Calculated properties

## I3 In1 V1 (space group No. 63)
r²SCAN+rVV10 results
electron effective mass for density of states calculations: 2.21 m_e
density of states effective mass of holes m<sub>dh</sub>: 1.58 m_e
smallest vertical gap to the next band up among states near the conduction band edge: 0.21 eV
m*<sub>e</sub> along the lightest axis: 0.72 m_e
effective electron mass m<sub>n</sub>* in the direction of largest mass: 4.50 m_e
energy of the lowest opposite-spin conduction state above the conduction band minimum: 0.59 eV

## cadmium hydroxide chloride (Cd(OH)Cl) (space group No. 164)
r²SCAN+rVV10 results
electron effective mass for density of states calculations: 0.39 m_e
density of states effective mass of holes m<sub>dh</sub>: 5.38 m_e
smallest vertical gap to the next band up among states near the conduction band edge: 2.14 eV
m*<sub>e</sub> along the lightest axis: 0.36 m_e
effective electron mass m<sub>n</sub>* in the direction of largest mass: 0.49 m_e
energy of the lowest opposite-spin conduction state above the conduction band minimum: 0.00 eV

## indium orthoarsenate (InAsO<sub>4</sub>) (space group No. 60)
r²SCAN+rVV10 results
electron effective mass for density of states calculations: 0.24 m_e
density of states effective mass of holes m<sub>dh</sub>: 7.84 m_e
smallest vertical gap to the next band up among states near the conduction band edge: 1.98 eV
m*<sub>e</sub> along the lightest axis: 0.24 m_e
effective electron mass m<sub>n</sub>* in the direction of largest mass: 0.27 m_e
energy of the lowest opposite-spin conduction state above the conduction band minimum: 0.00 eV

## Mo1 O12 Sm6 (space group No. 148)
r²SCAN+rVV10 results
electron effective mass for density of states calculations: 12.37 m_e
density of states effective mass of holes m<sub>dh</sub>: 10.69 m_e
smallest vertical gap to the next band up among states near the conduction band edge: 0.03 eV
m*<sub>e</sub> along the lightest axis: 4.31 m_e
effective electron mass m<sub>n</sub>* in the direction of largest mass: 16.24 m_e
energy of the lowest opposite-spin conduction state above the conduction band minimum: 0.00 eV

## Li6 Mg1 Te4 (space group No. 63)
r²SCAN+rVV10 results
electron effective mass for density of states calculations: 0.59 m_e
density of states effective mass of holes m<sub>dh</sub>: 2.17 m_e
smallest vertical gap to the next band up among states near the conduction band edge: 0.10 eV
m*<sub>e</sub> along the lightest axis: 0.34 m_e
effective electron mass m<sub>n</sub>* in the direction of largest mass: 0.40 m_e
energy of the lowest opposite-spin conduction state above the conduction band minimum: 0.00 eV

## InGa3(BO3)4 (space group C2/c)
r²SCAN+rVV10 results
electron effective mass for density of states calculations: 0.53 m_e
density of states effective mass of holes m<sub>dh</sub>: 9.11 m_e
smallest vertical gap to the next band up among states near the conduction band edge: 0.72 eV
m*<sub>e</sub> along the lightest axis: 0.49 m_e
effective electron mass m<sub>n</sub>* in the direction of largest mass: 0.65 m_e
energy of the lowest opposite-spin conduction state above the conduction band minimum: 0.00 eV

## F8 O16 Pb1 S4 Sn3 (space group No. 1)
r²SCAN+rVV10 results
electron effective mass for density of states calculations: 0.96 m_e
density of states effective mass of holes m<sub>dh</sub>: 6.39 m_e
smallest vertical gap to the next band up among states near the conduction band edge: 1.58 eV
m*<sub>e</sub> along the lightest axis: 0.91 m_e
effective electron mass m<sub>n</sub>* in the direction of largest mass: 1.20 m_e
energy of the lowest opposite-spin conduction state above the conduction band minimum: 0.00 eV

## Al2 As2 Te1 Zn1 (space group No. 36)
r²SCAN, without spin-orbit coupling, at 300 K results
electron effective mass for density of states calculations: 0.53 m_e
density of states effective mass of holes m<sub>dh</sub>: 0.81 m_e